Relaxed structures from a DFT study of the reaction N-Ti(NEtMe)3* + NH3 → N-Ti(NH2)(NEtMe)2* + HNEtMe (co-reactant's ligand exchange; following N-H* + Ti(NEtMe)4 → N-Ti(NEtMe)3* + HNEtMe; the grafted Ti is bonded to one N of the surface) on TiN(111), with a full layer of NH in the places of the next N

They can include metastable forms and reference structures, such as a clean host or a free molecule. Learned potentials proposed many of the starting structures, and made any amorphous part.

A slab (C6H29N51O12Ti49), relaxed in r2SCAN+rVV10 with the first 48 atoms held:
147
Lattice="10.3475 0 0 -5.1737 8.9612 0 0 0 30" pbc="T T F"
O 1.725 0 6
O 6.898 0 6
O -0.862 1.494 6
O 4.312 1.494 6
O 1.725 2.987 6
O 6.898 2.987 6
O -0.862 4.481 6
O 4.312 4.481 6
O -3.449 5.974 6
O 1.725 5.974 6
O -0.862 7.468 6
O 4.312 7.468 6
Ti 3.449 0 6.95
Ti 8.623 0 6.95
Ti 0.862 1.494 6.95
Ti 6.036 1.494 6.95
Ti -1.725 2.987 6.95
Ti 3.449 2.987 6.95
Ti 0.862 4.481 6.95
Ti 6.036 4.481 6.95
Ti -1.725 5.974 6.95
Ti 3.449 5.974 6.95
Ti -4.312 7.468 6.95
Ti 0.862 7.468 6.95
N 0 0 8.17
N 5.174 0 8.17
N 2.587 1.494 8.17
N 7.761 1.494 8.17
N 0 2.987 8.17
N 5.174 2.987 8.17
N -2.587 4.481 8.17
N 2.587 4.481 8.17
N 0 5.974 8.17
N 5.174 5.974 8.17
N -2.587 7.468 8.17
N 2.587 7.468 8.17
Ti 1.725 0 9.389
Ti 6.898 0 9.389
Ti -0.862 1.494 9.389
Ti 4.312 1.494 9.389
Ti 1.725 2.987 9.389
Ti 6.898 2.987 9.389
Ti -0.862 4.481 9.389
Ti 4.312 4.481 9.389
Ti -3.449 5.974 9.389
Ti 1.725 5.974 9.389
Ti -0.862 7.468 9.389
Ti 4.312 7.468 9.389
N 3.45 0.004 10.608
N 8.627 0 10.609
N 0.863 1.497 10.609
N 6.039 1.494 10.613
N 3.449 2.989 10.611
N 8.621 2.988 10.614
N 0.86 4.483 10.61
N 6.035 4.479 10.613
N -1.728 5.973 10.612
N 3.452 5.972 10.613
N 0.863 7.469 10.609
N 6.036 7.465 10.613
Ti 0.006 0.003 11.836
Ti 2.586 1.488 11.831
Ti 7.772 1.488 11.837
Ti -0.003 2.991 11.828
Ti 5.172 2.986 11.843
Ti 2.576 4.487 11.835
Ti 7.755 4.486 11.839
Ti -0.001 5.975 11.832
Ti 5.181 5.969 11.84
Ti -2.583 7.476 11.825
Ti 2.589 7.47 11.823
Ti -0.004 8.96 11.829
N 6.899 0.008 13.044
N 1.733 2.993 13.043
N -0.869 7.469 13.043
N 4.311 7.471 13.048
N -3.447 8.958 13.047
N -0.852 1.495 13.056
N 4.307 1.488 13.051
N 6.894 2.987 13.059
N -0.861 4.479 13.053
N 4.318 4.483 13.056
N 1.721 5.981 13.051
N 6.891 5.958 13.06
Ti 0.863 1.506 14.246
Ti 0.874 7.472 14.249
Ti 3.441 0.003 14.265
Ti 8.635 0.006 14.298
Ti 6.037 1.5 14.292
Ti 3.465 3.005 14.281
Ti 8.626 2.978 14.29
Ti 0.86 4.49 14.299
Ti -1.729 5.977 14.28
Ti 3.447 5.975 14.287
Ti -4.295 7.475 14.281
Ti 6.006 4.42 14.378
N 7.781 1.486 15.345
N 2.575 4.495 15.338
N 5.175 5.988 15.339
N -2.58 7.467 15.348
N 2.589 7.475 15.347
N 0.023 0.008 15.355
N 5.16 0.039 15.387
N 2.668 1.527 15.441
N 5.154 2.944 15.382
N 0.016 2.987 15.357
N -2.582 4.476 15.366
N -0.005 5.996 15.356
H 2.111 1.533 16.295
H 7.53 1.484 16.334
H 2.664 4.319 16.336
H 5.155 6.107 16.343
H -0.059 8.534 16.29
H 10.308 0.023 16.369
H -0.069 2.949 16.368
H -2.533 4.474 16.38
H 0.019 5.955 16.371
H -2.468 7.474 16.357
H 2.551 7.456 16.361
Ti 4.458 1.788 16.957
H 5.263 4.579 17.443
H -2.621 8.912 17.672
H 1.071 3.961 17.811
N 3.453 0.359 17.889
H 3.76 5.399 17.863
H 0.813 8.225 17.902
N 6.094 1.369 17.975
N 3.749 3.272 18.036
H 6.694 3.359 18.102
C 4.416 4.554 18.125
H 2.455 8.876 18.082
C 6.57 0.062 18.364
H 7.939 2.202 18.529
C 6.859 2.417 18.63
H 3.724 0.079 18.825
C 1.512 4.13 18.797
H 1.806 5.18 18.856
H 2.326 2.153 19.048
C 2.69 3.18 19.034
H 4.783 4.74 19.148
H 1.336 8.863 19.451
H 0.74 3.962 19.552
H 3.108 3.392 20.034
C 6.524 2.607 20.108
H 5.454 2.787 20.222
H 7.069 3.46 20.521
H 6.787 1.729 20.699

A slab (C6H29N51O12Ti49), relaxed in r2SCAN+rVV10 with the first 48 atoms held:
147
Lattice="10.3475 0 0 -5.1737 8.9612 0 0 0 30" pbc="T T F"
O 1.725 0 6
O 6.898 0 6
O -0.862 1.494 6
O 4.311 1.494 6
O 1.725 2.987 6
O 6.898 2.987 6
O -0.862 4.481 6
O 4.311 4.481 6
O -3.449 5.974 6
O 1.725 5.974 6
O -0.862 7.468 6
O 4.312 7.468 6
Ti 3.449 0 6.95
Ti 8.623 0 6.95
Ti 0.862 1.494 6.95
Ti 6.036 1.494 6.95
Ti -1.725 2.987 6.95
Ti 3.449 2.987 6.95
Ti 0.862 4.481 6.95
Ti 6.036 4.481 6.95
Ti -1.725 5.974 6.95
Ti 3.449 5.974 6.95
Ti -4.311 7.468 6.95
Ti 0.862 7.468 6.95
N 0 0 8.169
N 5.174 0 8.169
N 2.587 1.494 8.169
N 7.761 1.494 8.169
N 0 2.987 8.169
N 5.174 2.987 8.169
N -2.587 4.481 8.169
N 2.587 4.481 8.169
N 0 5.974 8.169
N 5.174 5.974 8.169
N -2.587 7.468 8.169
N 2.587 7.468 8.169
Ti 1.725 0 9.389
Ti 6.898 0 9.389
Ti -0.862 1.494 9.389
Ti 4.311 1.494 9.389
Ti 1.725 2.987 9.389
Ti 6.898 2.987 9.389
Ti -0.862 4.481 9.389
Ti 4.311 4.481 9.389
Ti -3.449 5.974 9.389
Ti 1.725 5.974 9.389
Ti -0.862 7.468 9.389
Ti 4.312 7.468 9.389
N 3.45 0.004 10.607
N 8.627 0 10.609
N 0.863 1.496 10.609
N 6.039 1.494 10.612
N 3.449 2.989 10.611
N 8.62 2.988 10.613
N 0.86 4.483 10.608
N 6.035 4.478 10.614
N -1.729 5.973 10.613
N 3.452 5.972 10.613
N 0.863 7.469 10.609
N 6.036 7.465 10.612
Ti 0.006 0.003 11.835
Ti 2.586 1.488 11.831
Ti 7.772 1.488 11.836
Ti -0.004 2.993 11.826
Ti 5.17 2.984 11.844
Ti 2.576 4.487 11.835
Ti 7.755 4.485 11.84
Ti -0.001 5.974 11.831
Ti 5.181 5.97 11.84
Ti -2.583 7.477 11.826
Ti 2.589 7.469 11.822
Ti -0.004 8.96 11.827
N 6.899 0.007 13.043
N 1.733 2.993 13.043
N -0.869 7.468 13.043
N 4.311 7.472 13.048
N -3.447 8.959 13.047
N -0.851 1.495 13.055
N 4.307 1.488 13.051
N 6.894 2.987 13.059
N -0.861 4.479 13.054
N 4.317 4.483 13.055
N 1.721 5.982 13.051
N 6.891 5.958 13.061
Ti 0.863 1.505 14.245
Ti 0.874 7.473 14.249
Ti 3.442 0.005 14.263
Ti 8.635 0.003 14.298
Ti 6.038 1.503 14.292
Ti 3.466 3.007 14.284
Ti 8.625 2.977 14.29
Ti 0.859 4.489 14.298
Ti -1.728 5.977 14.281
Ti 3.446 5.973 14.285
Ti -4.294 7.475 14.282
Ti 6.007 4.423 14.376
N 7.781 1.486 15.344
N 2.575 4.496 15.339
N 5.175 5.989 15.338
N -2.579 7.468 15.347
N 2.589 7.475 15.348
N 0.023 0.007 15.355
N 5.16 0.04 15.386
N 2.669 1.526 15.442
N 5.154 2.943 15.381
N 0.015 2.986 15.357
N -2.582 4.476 15.365
N -0.005 5.997 15.356
H 2.109 1.537 16.294
H 7.527 1.478 16.332
H 2.656 4.325 16.339
H 5.152 6.109 16.343
H -0.058 8.527 16.285
H 10.309 0.022 16.369
H -0.073 2.947 16.367
H -2.535 4.473 16.38
H 0.018 5.956 16.371
H 2.561 7.446 16.362
H -2.458 7.491 16.355
Ti 4.461 1.775 16.952
H 5.255 4.57 17.419
H -2.628 8.919 17.692
H 1.06 3.871 17.831
N 3.459 0.346 17.889
H 3.76 5.386 17.873
H 0.837 8.212 17.877
N 6.101 1.356 17.965
N 3.761 3.257 18.042
H 6.688 3.348 18.095
C 4.423 4.542 18.119
H 2.466 8.872 18.118
C 6.572 0.05 18.364
H 7.944 2.199 18.511
C 6.863 2.406 18.62
H 3.737 0.068 18.824
C 1.513 4.084 18.802
H 1.788 5.141 18.817
H 2.371 2.132 19.093
C 2.713 3.166 19.051
H 4.811 4.727 19.134
H 1.301 8.844 19.448
H 0.756 3.93 19.575
H 3.135 3.411 20.041
C 6.537 2.59 20.101
H 5.465 2.751 20.225
H 7.071 3.452 20.509
H 6.822 1.717 20.689
